Simulation summary

[r2SCAN meta-GGA] LiF, +2% uniaxial strain parallel to [001]: strain energy per atom = 0.856 meV/atom, longitudinal stress in uniaxial tension (+) or compression (−) = 2.469 GPa
[PET-MAD-S 1.6+D3(BJ) (machine-learned potential)] hexagonal Li₃P in P6₃/mmc, (11-20) biaxial strain, ε = -1%: strain energy per atom = 1.083 meV/atom, half-trace of the in-plane stress tensor (compression negative) = -1.244 GPa
[PW91] antifluorite Na₂S in Fm-3m, (110) plane strained biaxially by +3%, remaining dimensions unchanged: strain energy per atom = 6.877 meV/atom, half-trace of the in-plane stress tensor (compression negative) = 1.801 GPa
[PET-MAD-S 1.6+D3(BJ) (machine-learned potential)] GaAl₂BN₄ in I-42m, (100) biaxial strain, ε = +0.8%: strain energy per atom = 1.469 meV/atom, half-trace of the in-plane stress tensor (compression negative) = 3.011 GPa
[r2SCAN meta-GGA] SiGe in P-3m1, (0001) biaxial strain, ε = +3%: strain energy per atom = 24.00 meV/atom, half-trace of the in-plane stress tensor (compression negative) = 5.708 GPa
[vdW-DF-cx] Sr₂NH in R-3m, -1.2% uniaxial strain parallel to [11-20]: strain energy per atom = 0.888 meV/atom, longitudinal stress in uniaxial tension (+) or compression (−) = -1.223 GPa
[PET-MAD-S 1.6 (machine-learned potential)] beta-Mg₂Si, +1.6% uniaxial strain parallel to [111]: strain energy per atom = 1.907 meV/atom, longitudinal stress in uniaxial tension (+) or compression (−) = 1.754 GPa
[SevenNet-0 (machine-learned potential)] rock-salt SnAs in Fm-3m, -1% uniaxial strain parallel to [001]: strain energy per atom = 0.998 meV/atom, longitudinal stress in uniaxial tension (+) or compression (−) = -1.307 GPa
[GGA-PBEsol] rock-salt MgS in Fm-3m, +3% uniaxial strain along [001], other dimensions held: strain energy per atom = 6.531 meV/atom, longitudinal stress in uniaxial tension (+) or compression (−) = 3.851 GPa
[MACE-MPA-0 (machine-learned potential)] Zn2SSe in P3m1, -0.5% biaxial strain in the (0001) plane: strain energy per atom = 0.454 meV/atom, half-trace of the in-plane stress tensor (compression negative) = -0.666 GPa
[PET-OMat-S (machine-learned potential)] hexagonal LiO, (11-20) biaxial strain, ε = +3%: strain energy per atom = 6.917 meV/atom, half-trace of the in-plane stress tensor (compression negative) = 4.169 GPa
[BKS (force field)] stishovite (SiO₂), +2% [100] uniaxial strain, lateral dimensions fixed: strain energy per atom = 5.964 meV/atom, longitudinal stress in uniaxial tension (+) or compression (−) = 12.27 GPa
[PET-OMat-S (machine-learned potential)] fluorite CdF₂, (001) biaxial strain, ε = -1.6%: strain energy per atom = 3.717 meV/atom, half-trace of the in-plane stress tensor (compression negative) = -2.800 GPa
[PET-OMat-S (machine-learned potential)] fluorite-type CoSi2 in Fm-3m, -3% uniaxial strain along [001], other dimensions held: strain energy per atom = 11.40 meV/atom, longitudinal stress in uniaxial tension (+) or compression (−) = -9.613 GPa
[r2SCAN meta-GGA] zinc-blende AlP in F-43m, +2.4% biaxial strain in the (001) plane: strain energy per atom = 9.646 meV/atom, half-trace of the in-plane stress tensor (compression negative) = 3.122 GPa
[GFN1-xTB (tight binding)] GeSiC2 in R3m, -3.6% biaxial strain in the (11-20) plane, other dimensions held: strain energy per atom = 48.48 meV/atom, half-trace of the in-plane stress tensor (compression negative) = -19.14 GPa
[GFN1-xTB (tight binding)] SnSi3 in P-4m2, +0.75% biaxial strain in the (001) plane: strain energy per atom = 0.793 meV/atom, half-trace of the in-plane stress tensor (compression negative) = 0.723 GPa
[SevenNet-0 (machine-learned potential)] cubic CeO₂, -2% uniaxial strain parallel to [111]: strain energy per atom = 2.113 meV/atom, longitudinal stress in uniaxial tension (+) or compression (−) = -2.506 GPa
[vdW-DF2] tetragonal BaO2 in I4/mmm, +2.4% biaxial strain in the (001) plane, other dimensions held: strain energy per atom = 10.87 meV/atom, half-trace of the in-plane stress tensor (compression negative) = 3.744 GPa
[Stillinger-Weber (force field)] wurtzite ZnTe, (0001) plane strained biaxially by -3.6%, remaining dimensions unchanged: strain energy per atom = 31.77 meV/atom, half-trace of the in-plane stress tensor (compression negative) = -5.994 GPa
[PET-OMat-S (machine-learned potential)] gamma-TiCu in P4/nmm, +3% biaxial strain in the (001) plane: strain energy per atom = 13.95 meV/atom, half-trace of the in-plane stress tensor (compression negative) = 5.307 GPa
[rigid-ion Morse (force field)] ZrO₂ in P4₂/nmc, (001) biaxial strain, ε = +1% (remark: doubtful): strain energy per atom = 5.017 meV/atom, half-trace of the in-plane stress tensor (compression negative) = 7.182 GPa
[MACE-MPA-0 (machine-learned potential)] ζ′-Au₅Sn, +2.4% uniaxial strain parallel to [0001]: strain energy per atom = 0.897 meV/atom, longitudinal stress in uniaxial tension (+) or compression (−) = 0.602 GPa
[PBE+D3(BJ)] CdZnSe₂ in P-4m2, -1% uniaxial strain parallel to [001]: strain energy per atom = 0.275 meV/atom, longitudinal stress in uniaxial tension (+) or compression (−) = -0.329 GPa
[GGA-PBEsol] β-Li₃Sb, -0.5% uniaxial strain parallel to [111]: strain energy per atom = 0.177 meV/atom, longitudinal stress in uniaxial tension (+) or compression (−) = -0.516 GPa
[MEAM (force field)] alpha-Ca, (111) biaxial strain, ε = +2%: strain energy per atom = 3.487 meV/atom, half-trace of the in-plane stress tensor (compression negative) = 0.614 GPa
[DFT-LDA] Al₂AsSb in P-4m2, +1.2% uniaxial strain parallel to [001]: strain energy per atom = 0.734 meV/atom, longitudinal stress in uniaxial tension (+) or compression (−) = 0.789 GPa
[PBEsol+D3(BJ)] CsAu in Pm-3m, -1% biaxial strain in the (001) plane: strain energy per atom = 0.411 meV/atom, half-trace of the in-plane stress tensor (compression negative) = -0.197 GPa
[Tersoff (force field)] GeSi3 in P-4m2, -2.4% biaxial strain in the (001) plane, other dimensions held: strain energy per atom = 16.39 meV/atom, half-trace of the in-plane stress tensor (compression negative) = -5.570 GPa
[GGA-PBEsol] perovskite KTaO₃, (001) biaxial strain, ε = -2.4%: strain energy per atom = 25.61 meV/atom, half-trace of the in-plane stress tensor (compression negative) = -14.00 GPa
[SCAN] AlBNAs in R3m, -3% [0001] uniaxial strain, lateral dimensions fixed: strain energy per atom = 13.93 meV/atom, longitudinal stress in uniaxial tension (+) or compression (−) = -12.15 GPa
[DFT-LDA] rock-salt CaS in Fm-3m, -1.6% biaxial strain in the (111) plane: strain energy per atom = 4.531 meV/atom, half-trace of the in-plane stress tensor (compression negative) = -2.094 GPa